amorphous InGaZnO₄ generated with a cooling rate of 3 K/ps, O atom (bonded to 1 In and 2 Zn; 3.76 Å from the defect) at an O vacancy (charge +2; the missing O was bonded to 2 In, 1 Ga and 1 Zn; nearest metals Zn at 2.0 Å, In at 2.4 Å, Ga at 2.6 Å, In at 2.8 Å and Zn at 3.2 Å) by HSE06 on r2SCAN geometries (remark: such values missed their lab check; a learned potential made the glass) → ¹⁷O QCC (C_Q) 4.37 MHz
amorphous In-Ga-Zn-O (In:Ga:Zn = 4:2:3), O atom (bonded to 1 In and 3 Zn; 3.71 Å from the defect) at interstitial H (charge -1; as a hydroxyl; nearest metals Zn at 2.3 Å, Zn at 2.3 Å, Zn at 2.5 Å, In at 2.7 Å and In at 3.1 Å) by HSE06 on r2SCAN geometries (remark: such values missed their lab check; a learned potential made the glass; it may ionize in a larger cell; metals trap two of the electrons, and in HSE06 such forms are almost never as stable as charge +1) → ¹⁷O QCC (C_Q) -3.07 MHz
amorphous In-Zn oxide (In:Zn = 1:5), O atom (bonded to 3 Zn; 3.93 Å from the defect) at interstitial H (charge -1; as H on metal; nearest metals Zn at 1.7 Å, Zn at 1.7 Å, In at 2.7 Å, In at 3.0 Å and Zn at 3.0 Å) by HSE06 on r2SCAN geometries (remark: such values missed their lab check; a learned potential made the glass; usually not the lowest form at this charge) → ¹⁷O QCC (C_Q) 3.15 MHz
amorphous In-Ga-Zn oxide (In:Ga:Zn = 1:4:1), O atom (bonded to 3 Ga; 2.95 Å from the defect) at interstitial H (charge -1; as H on metal; nearest metals Ga at 1.6 Å, Ga at 2.5 Å, In at 2.7 Å, Ga at 2.9 Å and Ga at 3.4 Å) by HSE06 on r2SCAN geometries (remark: such values missed their lab check; a learned potential made the glass; usually not the lowest form at this charge) → ¹⁷O QCC (C_Q) 5.88 MHz
amorphous In-Ga-Zn-O (In:Ga:Zn = 3:1:2), O atom (bonded to 2 In and 2 Zn at 1.98 to 2.21 Å) (the lower in coupling of 2 such), defect-free, quenched sample 2 by r2SCAN with semicore states (remark: such values missed their lab check; a learned potential made the glass) → ¹⁷O QCC (C_Q) -1.69 MHz
amorphous Ga-Zn mixed oxide with a molar Ga-to-Zn ratio of 1:5, O atom (bonded to 2 Ga and 2 Zn; 3.09 Å from the defect) at an O vacancy (charge 0; the missing O was bonded to 1 Ga and 3 Zn; nearest metals Zn at 1.3 Å, Zn at 1.6 Å, Zn at 1.8 Å, Ga at 2.3 Å and Zn at 3.3 Å) by DFT-r2SCAN (remark: such values missed their lab check; a learned potential made the glass) → ¹⁷O QCC (C_Q) 3.24 MHz, quadrupole asymmetry parameter η 0.74
amorphous In-Ga-Zn-O (In:Ga:Zn = 1:3:2), O atom (bonded to 1 In and 2 Ga; 2.93 Å from the defect) at an O vacancy holding one H (charge +1; as H on metal; the missing O was bonded to 1 In, 1 Ga and 1 Zn; nearest metals Zn at 1.8 Å, In at 2.2 Å, Ga at 2.7 Å, Zn at 3.3 Å and Zn at 3.7 Å) by DFT-r2SCAN (remark: such values missed their lab check; a learned potential made the glass) → ¹⁷O QCC (C_Q) 4.90 MHz, quadrupole asymmetry parameter η 0.46
amorphous Ga-Zn mixed oxide with a molar Ga-to-Zn ratio of 1:2, O atom (bonded to 1 Ga and 2 Zn; 2.85 Å from the defect) at an O vacancy (charge +2; the missing O was bonded to 4 Zn; nearest metals Zn at 2.2 Å, Zn at 2.6 Å, Zn at 3.0 Å, Ga at 3.1 Å and Zn at 3.2 Å) by DFT-r2SCAN (remark: such values missed their lab check; a learned potential made the glass) → ¹⁷O QCC (C_Q) 5.13 MHz, quadrupole asymmetry parameter η 0.52
amorphous In-Ga mixed oxide with a molar In-to-Ga ratio of 1:1, O atom (bonded to 1 In and 2 Ga at 1.82 to 2.15 Å), defect-free, quenched sample 4 by r2SCAN with semicore states (remark: such values missed their lab check; a learned potential made the glass) → ¹⁷O QCC (C_Q) 5.36 MHz
amorphous Ga-Zn mixed oxide with a molar Ga-to-Zn ratio of 5:1, O atom (bonded to 3 Ga and 1 Zn; to 2 Ga and 1 Zn without the defect; 2.98 Å from the defect) at interstitial H (charge -1; as a hydroxyl; nearest metals Ga at 2.3 Å, Zn at 2.4 Å, Ga at 2.5 Å, Ga at 2.6 Å and Ga at 2.7 Å) by LAK on r2SCAN geometries (remark: such values missed their lab check; a learned potential made the glass; metals trap two of the electrons, and in HSE06 such forms are almost never as stable as charge +1; includes a lasting rearrangement of the glass; the sign means little, as η is near 1) → ¹⁷O QCC (C_Q) -1.47 MHz
amorphous In-Ga mixed oxide with a molar In-to-Ga ratio of 2:1, O atom (bonded to 2 In and 2 Ga; 2.58 Å from the defect) at interstitial H (charge -1; as a hydroxyl; nearest metals Ga at 2.4 Å, In at 2.4 Å, Ga at 2.4 Å, In at 2.7 Å and Ga at 2.7 Å) by DFT-r2SCAN (remark: such values missed their lab check; a learned potential made the glass; the structure isn't a minimum in HSE06; metals trap two of the electrons, and in HSE06 such forms are almost never as stable as charge +1) → ¹⁷O QCC (C_Q) -3.34 MHz, quadrupole asymmetry parameter η 0.79
amorphous In-Ga-Zn-O (In:Ga:Zn = 5:1:3), O atom (bonded to 2 In and 2 Zn at 1.94 to 2.26 Å), defect-free, quenched sample 4 by DFT-r2SCAN (remark: such values missed their lab check; a learned potential made the glass) → ¹⁷O QCC (C_Q) -0.77 MHz, quadrupole asymmetry parameter η 0.75
amorphous In-Ga-Zn oxide (In:Ga:Zn = 2:1:2), O atom (bonded to 3 In and 1 Zn; 3.22 Å from the defect) at an O vacancy (charge +2; the missing O was bonded to 1 In and 2 Ga; nearest metals Ga at 2.6 Å, In at 2.7 Å, Ga at 2.8 Å, Zn at 3.3 Å and Ga at 3.3 Å) by LAK on r2SCAN geometries (remark: such values missed their lab check; a learned potential made the glass) → ¹⁷O QCC (C_Q) 2.87 MHz
amorphous In-Zn mixed oxide with a molar In-to-Zn ratio of 1:3, O atom (bonded to 1 In and 3 Zn; 2.15 Å from the defect) at an O vacancy holding two H (charge +2; as one H on metal and a hydroxyl; the missing O was bonded to 3 In and 1 Zn; nearest metals Zn at 2.1 Å, In at 2.1 Å, In at 2.2 Å, In at 2.7 Å and Zn at 2.8 Å) by LAK on r2SCAN geometries (remark: such values missed their lab check; a learned potential made the glass) → ¹⁷O QCC (C_Q) 4.46 MHz
amorphous In-Ga mixed oxide with a molar In-to-Ga ratio of 3:1, O atom (bonded to 2 In and 1 Ga; 2.27 Å from the defect) at an O vacancy (charge 0; the missing O was bonded to 3 In and 1 Ga; nearest metals Ga at 1.5 Å, In at 1.8 Å, In at 2.4 Å, In at 3.3 Å and Ga at 3.3 Å) by DFT-r2SCAN (remark: such values missed their lab check; a learned potential made the glass) → ¹⁷O QCC (C_Q) 5.75 MHz, quadrupole asymmetry parameter η 0.38
amorphous In-Ga-Zn oxide (In:Ga:Zn = 1:1:4), O atom (of a hydroxyl; neighbours Zn at 2.05 Å (which has 4 O), Zn at 2.05 Å (4 O), Zn at 2.15 Å (4 O); H at 0.987 Å; 0.99 Å from the defect) at interstitial H (charge +1; as a hydroxyl; nearest metals Zn at 2.5 Å, Zn at 2.5 Å, Zn at 2.6 Å, Zn at 2.7 Å and Ga at 3.2 Å) by DFT-r2SCAN (remark: such values missed their lab check; a learned potential made the glass) → ¹⁷O QCC (C_Q) -4.81 MHz, quadrupole asymmetry parameter η 0.33